Q: What does DFT (r2SCAN) give for hexagonal ZrPdGa [P6̄m2, no. 187]?
A: The mean Zr Bader volume is 14.5 Å3, the mean Pd Bader volume is 20.5 Å3 and the mean Ga Bader volume is 17.1 Å3.

Task: estimate the DFT (r2SCAN) result for rhombohedral Sr₃Au₂In₇ [R3̄m, no. 166].
Answer: spectral reflectance R(λ) at 450 nm 58 %, spectral reflectance R(λ) at 550 nm 65 %, spectral reflectance R(λ) at 633 nm 70 % and spectral reflectance R(λ) at 650 nm 70 %

Q: What does DFT (r2SCAN) give for gamma-silicon nitride [Fd3̄m, no. 227]?
A: The mean Bader charge on silicon atoms is 3.19 e and the mean Bader charge on nitrogen atoms is -2.39 e.

Q: What does DFT (r2SCAN) give for Zr3Mn2Pd [P4/mmm]?
A: The log-log slope of magnetic moment versus volume is 0.97 and the bulk modulus (K) is 94.8 GPa.

Task: estimate the DFT (r2SCAN) result for tetragonal Y₂TiInN [P4/mmm, no. 123].
Answer: density of states at the Fermi energy 0.36 per eV per atom

Task: estimate the r2SCAN+rVV10 result for triclinic C₁₉H₁₇NS₂ [P1̄, no. 2].
Answer: mean C Bader volume 10.8 Å3, mean H Bader volume 6.5 Å3, mean N Bader volume 14.9 Å3 and mean S Bader volume 25.9 Å3

Q: What does DFT (r2SCAN) give for monoclinic Fr₂CuH₃ [C2/c, no. 15]?
A: The volume per atom is 25.7 A^3/atom.

Q: What does DFT (r2SCAN) give for cubic Y₃SnN [Pm3̄m, no. 221]?
A: The bare Drude plasma energy is 4.18 eV, the lowest-energy plasmon is 0.79 eV, the optical transparency window width ΔE above the plasmon is 0.00 eV, the −ε_1/ε_2 at 633 nm is 0.11, the total solar absorptance of an opaque surface is 52 % and the luminous transmittance of a 10 nm thick film is 53 %.

Q: What does DFT (r2SCAN) give for rhombohedral Zr₃TiSb₄ [R3, no. 146]?
A: The interband part of Im ε(ω) at a photon energy of 3 eV is 15 and the interband part of Im ε(ω) at a photon energy of 5 eV is 14.

Q: What does DFT (r2SCAN) give for orthorhombic La₂PdSn₆ [Amm2, no. 38]?
A: The N_5d(E_F) of La in states/(eV·La atom) is 0.40, the N_4f(E_F) of La in states/(eV·La atom) is 0.064, the N_4d(E_F) of Pd in states/(eV·Pd atom) is 0.11, the N_5s(E_F) of Sn in states/(eV·Sn atom) is 0.030 and the N_5p(E_F) of Sn in states/(eV·Sn atom) is 0.20.

Q: What does DFT (r2SCAN) give for BaBiOsO6 [P312]?
A: The μ_0M_s is 0.077 T and the spin polarization at the Fermi level is 100 %.

Q: What does DFT (r2SCAN) give for trigonal LaMgNi₂Zn₂ [P3̄m1, no. 164]?
A: The resistivity–mean free path product along the worst axis is 29.7 ×10⁻¹⁶ Ω m².

Task: estimate the DFT (r2SCAN) result for monoclinic BaCuOsO₆ [C2, no. 5].
Answer: electron effective mass m* 5.70 m_e

Q: What does DFT (r2SCAN) give for monoclinic RhZnGa [C2/m, no. 12]?
A: The plasma frequency is 5.27 eV, the Fermi velocity v_F (rms) is 6.79 ×10⁵ m/s, the electrical resistivity times electron MFP is 12.5 ×10⁻¹⁶ Ω m², the lowest plasma frequency ω_p is 4.43 eV, the ω_p,max is 5.75 eV and the ρλ product along the best axis is 10.2 ×10⁻¹⁶ Ω m².

Task: estimate the DFT (r2SCAN) result for triclinic TlPuGeO₅ [P1̄, no. 2].
Answer: E_hull 92 meV atom⁻¹, cohesive energy E_c 5.07 eV/atom, mass density 8.18 g/cm^3 and DFT+SOC formation energy -2.159 eV/atom

Task: estimate the DFT (r2SCAN) result for Nb6SbTe [Pm-3].
Answer: theoretical band gap including spin-orbit coupling 0.00 eV